First-principles data

formula, symmetry, system, method, remark, result
intermetallic MgTiHgGa, Pmmm, -, HSE12, -, density of states within about 0.2 eV of the Fermi level 0.278 states/eV per atom; mean Fermi velocity 6.977 10⁵ m/s
intermetallic Zn3CdBi, P2_1/m, -, DFT (r2SCAN), -, density of states within about 0.2 eV of the Fermi level 0.324 states/eV per atom
Ru2CoNiAl4, P4mm, -, DFT-LDA, -, density of states within about 0.2 eV of the Fermi level 0.581 states/eV per atom
intermetallic Rh3Al, Pmmn, -, DFT (PBEsol), -, density of states within about 0.2 eV of the Fermi level 0.878 states/eV per atom
Mn4Fe2GeSi, P-4m2, ε_biax = -3.6% in the (001) plane, WC, doubtful, density of states within about 0.2 eV of the Fermi level 0.496 states/eV per atom; spin polarisation near the Fermi level 59.63 %; largest spin moment on one atom 2.404 μB
zirconium cobalt antimonide Zr2CoSb, P2_1/m, -, optPBE-vdW, -, density of states within about 0.2 eV of the Fermi level 0.816 states/eV per atom
Sn2ZrS4Te2, P-3m1, -, OFR2, -, density of states within about 0.2 eV of the Fermi level 0.274 states/eV per atom
TiRh, P4/mmm, +1% biaxial strain in the (001) plane, hybrid DFT (HSE06), -, density of states within about 0.2 eV of the Fermi level 0.767 states/eV per atom; mean Fermi velocity 5.396 10⁵ m/s
intermetallic ZrMn4In, F-43m, tetrahedral spin order, HSEsol, -, density of states within about 0.2 eV of the Fermi level 0.502 states/eV per atom; largest spin moment on one atom 3.087 μB
scandium hafnium gold silicide ScHfAu4Si2, Amm2, ε_biax = -1.6% in the (001) plane, optB88-vdW, -, density of states within about 0.2 eV of the Fermi level 0.282 states/eV per atom
intermetallic NbRh2Co, P4/mmm, -, hybrid DFT (HSE06), -, density of states within about 0.2 eV of the Fermi level 0.370 states/eV per atom; mean Fermi velocity 5.857 10⁵ m/s; shear modulus (Hill average) 161.2 GPa; Young's modulus (Hill average) 404.9 GPa; elastic constant C11 435.8 GPa; elastic constant C12 186.0 GPa
intermetallic Hf8Pt, I4/mmm, -, DFT (PBEsol), -, density of states within about 0.2 eV of the Fermi level 1.307 states/eV per atom
MnCoNi6, Pmm2, -, TPSS, -, density of states within about 0.2 eV of the Fermi level 1.106 states/eV per atom; spin polarisation near the Fermi level -60.93 %; largest spin moment on one atom 3.187 μB
VFeCoPd, Pmmm, -, DFT-LDA, doubtful, density of states within about 0.2 eV of the Fermi level 0.654 states/eV per atom; mean Fermi velocity 2.853 10⁵ m/s; spin polarisation near the Fermi level -52.16 %; largest spin moment on one atom 1.876 μB
iron cobalt nickel silicide Fe2Co5Ni2Si, P4/mmm, -, PBEsol+SOC, -, density of states within about 0.2 eV of the Fermi level 1.874 states/eV per atom
Si2C3, R3m, at 4 GPa, DFT (r2SCAN), doubtful: the cell's symmetry or starting geometry may have kept it from a lower structure, density of states within about 0.2 eV of the Fermi level 0.121 states/eV per atom
EuAg2GeSi, I4mm, -, DFT (PBEsol), -, density of states within about 0.2 eV of the Fermi level 1.392 states/eV per atom; spin polarisation near the Fermi level 80.32 %; largest spin moment on one atom 6.472 μB
intermetallic Nb2Co2In, P4/mbm, "+3% strain along the [100] axis, no transverse cell relaxation", DFT (PBEsol), -, "density of states within about 0.2 eV of the Fermi level 0.783 states/eV per atom; energy relative to the unstrained cell 10.23 meV/atom; uniaxial stress, positive in tension 7.322 GPa"
intermetallic CuAl8, I4/mmm, ε_biax = +2% in the (001) plane, DFT-LDA, -, density of states within about 0.2 eV of the Fermi level 0.344 states/eV per atom
intermetallic Mn5Pd, Amm2, -, r2SCAN+rVV10, -, density of states within about 0.2 eV of the Fermi level 1.224 states/eV per atom
strontium iridium phosphide SrIr2P2, I4/mmm, -, SG4, -, density of states within about 0.2 eV of the Fermi level 0.378 states/eV per atom
HfO, P-62m, -, r2SCAN+SOC, -, density of states within about 0.2 eV of the Fermi level 0.022 states/eV per atom
intermetallic Au2AgIn, I4/mmm, -, optB86b-vdW, -, density of states within about 0.2 eV of the Fermi level 0.319 states/eV per atom; mean Fermi velocity 11.86 10⁵ m/s
MoPd4, I4/m, +2% biaxial strain in the (001) plane, DFT (PBEsol), -, "density of states within about 0.2 eV of the Fermi level 0.797 states/eV per atom; energy relative to the unstrained cell 8.652 meV/atom; mean in-plane stress, positive in tension 4.645 GPa"
intermetallic Ca5Au4Al, P4/mmm, -, DFT (PBEsol), -, density of states within about 0.2 eV of the Fermi level 0.660 states/eV per atom
Hf2NbAl, Cmcm, -, optPBE-vdW, -, density of states within about 0.2 eV of the Fermi level 0.824 states/eV per atom
molybdenum niobium arsenide MoNbAs3, C2/m, ε_biax = -1.6% in the (100) plane, DFT (r2SCAN), -, "density of states within about 0.2 eV of the Fermi level 0.453 states/eV per atom; energy relative to the unstrained cell 6.580 meV/atom; mean in-plane stress, positive in tension -3.731 GPa"
Ru2BiO6, P-31m, +2% biaxial strain in the (0001) plane, LAK, "doubtful: the average over energy may be far from the value at the Fermi level itself, and can even change the other way", density of states within about 0.2 eV of the Fermi level 0.758 states/eV per atom
intermetallic Cr2Fe, Cmcm, -, DFT (r2SCAN), -, density of states within about 0.2 eV of the Fermi level 0.802 states/eV per atom; spin polarisation near the Fermi level 29.63 %; largest spin moment on one atom 2.438 μB; energy relative to the Fmmm structure 53.77 meV/atom
intermetallic W4Ir2PtAg, Pmm2, ε_biax = +0.5% in the (001) plane, r2SCAN-L, -, density of states within about 0.2 eV of the Fermi level 0.526 states/eV per atom
molybdenum tungsten germanide MoW2Ge, Ama2, -, mBEEF, -, density of states within about 0.2 eV of the Fermi level 0.467 states/eV per atom
Pt2Se3, R-3m, "-3% biaxial strain in the (0001) plane, other dimensions held", r2SCAN+D3(BJ), -, "density of states within about 0.2 eV of the Fermi level 0.249 states/eV per atom; energy relative to the unstrained cell 29.25 meV/atom; mean in-plane stress, positive in tension -8.122 GPa"